Li-Ni-In compound Li$_{2}$NiIn (space group No. 216) by r2SCAN => contrast of the reflectance between polarisations at 532 nm 0 points
L21 Co$_{2}$FeAl by r2SCAN => contrast of the reflectance between polarisations at 532 nm 0 points